Computed values

[r2SCAN+rVV10] Ga2V2O7 (C2/m), (110) surface, 9.7 Å film: electron affinity (EA) = 4.5 eV
[DFT (LDA)] hexagonal BN, two-dimensional structure, 1 layer: electron affinity (EA) = 1.5 eV [experiment: BN (cubic, F-43m): electron affinity -0.3 eV]
[DFT-HSE06] arsenopyrite-type FeAsTe, (010)-oriented surface, 12.1 Å film: electron affinity (EA) = 4.4 eV
[MS1] Se3 Sn1 (P2₁/m), (100)-oriented surface, 11.2 Å film: electron affinity (EA) = 4.4 eV
[HSEsol] CaHgI2 (R-3m), (11-20) surface, 19.7 Å film: electron affinity (EA) = 2.2 eV
[HISS] I1 O2 Pb1 Sb1 (Cmcm), (100)-oriented surface, 11.5 Å film: electron affinity (EA) = 4.4 eV
[DFT-r2SCAN] S1 Se3 Sn3, neutral antisite Sn on the Se sublattice (2-fold site) in a sheet, 28-atom cell (remark: doubtful): electron affinity (EA) = 4.4 eV
[DFT-HSE06] La1 O1 P1 Zn1 (P4/nmm), (101)-oriented surface, 3.6 Å film: electron affinity (EA) = 1.7 eV
[DFT (LDA)] Bi5 S3 Sb1 Te6, neutral vacant S site (site 1 of 3) in a sheet, 30-atom cell (remark: doubtful: the cells may differ in a second way, such as a distortion that only some of them made, so their differences needn't come from the stated change): electron affinity (EA) = 4.5 eV
[DFT-HSE06] Cs2AuCuSe2 (C2/m), (010) surface, 5.4 Å film: electron affinity (EA) = 0.7 eV
[DFT (LDA)] CaTlI3, sheet: electron affinity (EA) = 2.8 eV
[PBEsol+SOC] O6 Ta1 Ti2 (P4₂/mnm), (001)-oriented surface, 8.9 Å film: electron affinity (EA) = 3.5 eV